formula, symmetry, case, functional, refractive index at 589 nm including excitonic effects, experiment
MgZn2S3, Cmc21, -, HSE06+BSE, 2.419, -
Ba4ZnO5, I4, -, HSE06+BSE, 2.111, -
ZnMg₃Se₄, Amm2, "(010) biaxial strain, ε = -2%", HSE06+BSE, 2.453, -
magnesium germanium nitride, R3̄m, -, HSE06+BSE, 2.513, -
ilmenite-type ZnSnO3, R-3, -, HSE06+BSE, 2.131, -
CaZn3O4, P-43m, -, HSE06+BSE, 2.151, -
Al₃InO₆, R3̄, -, HSE06+BSE, 1.868, -
InGaAl2N4, I-42m, +2.4% biaxial strain in the (001) plane, G0W0+BSE, 2.379, -
zinc metagermanate, Amm2, -, HSE06+BSE, 1.842, -
AlYN₂, C2/m, -, HSE06+BSE, 2.516, -
Pb₂CsF₅, I4/mmm, -, HSE06+BSE, 2.021, -
aluminium nitride, Fm3̄m, "biaxially strained by -3% in the (110) plane, cell otherwise fixed", G0W0+BSE, 2.305, unstrained AlN (P63mc): refractive index 2.1